Mn2CaCs2Te4 (C2/m); HSE06 (remark: not the ground state); net magnetization 1.11 μB per atom
PdPtFe6 (Fm-3m), [001] axis strained by +1.5%, remaining dimensions unchanged; MS2; net magnetization 2.24 μB per atom
PtCr (P4/mmm), [001] axis strained by -3%, remaining dimensions unchanged; mBEEF; net magnetization 0.00 μB per atom
GdCdAsO (P4/nmm), -0.8% biaxial strain in the (001) plane; PBEsol+SOC; net magnetization 1.74 μB per atom
Ga5RuU (P4/mmm), shear strain of +2.4% between the [110] and [001] directions; v2-sregTM (remark: not the ground state; doubtful: the run may have ended in a false, metastable or unconverged electronic or spin state); net magnetization 0.26 μB per atom
FePt2Co (Pmmm); HISS (remark: doubtful: the cell isn't fully relaxed); net magnetization 1.63 μB per atom
NiPd (Cmcm), ferromagnetic (100) sheets with alternating magnetization; r2SCAN; net magnetization 0.00 μB per atom
NiCoBa2Sb2 (P-6m2); PBEsol; net magnetization 0.25 μB per atom
Cr2Ca2O5 (P4/mmm); r2SCAN (remark: not the ground state); net magnetization 0.67 μB per atom
BaVCoP2 (I-4m2), at 3 GPa; WC; net magnetization 0.13 μB per atom
Pu4LaCo3 (I4/mcm); BEEF-vdW (remark: doubtful); net magnetization 2.65 μB per atom
NiCu3Pd4Mn (Fmm2), at 2 GPa; HSE06; net magnetization 0.62 μB per atom
AlCo5 (P-62m); r2SCAN; net magnetization 1.40 μB per atom
Cd2TlFe3 (P4/mmm); r2SCAN; net magnetization 1.42 μB per atom
IrMgF6 (R-3); LDA (remark: doubtful: the smearing may have much effect on the result); net magnetization 0.11 μB per atom
CdCr2C (R3m); r2SCAN+rVV10; net magnetization 0.83 μB per atom
Ni7Mn (Fm-3m), at 8 GPa; HSEsol; net magnetization 1.14 μB per atom
Cd2Pt3Fe (P4/mmm), using the FePt3Zn2 cell parameters; HSE06; net magnetization 0.65 μB per atom
V2MgO4 (I41/amd), at 2.5 GPa; PBEsol; net magnetization 0.00 μB per atom
Cu2FeSnS4 (Fmm2); rSCAN; net magnetization 0.00 μB per atom
CaCrCl6 (R-3); LDA; net magnetization 0.25 μB per atom
Pt2Co3Fe3 (Pmm2); EV93; net magnetization 1.82 μB per atom
FeRuSr2S6 (C2/m); HSE06; net magnetization 0.78 μB per atom
PrRbSe2 (R-3m); mBEEF; net magnetization 0.50 μB per atom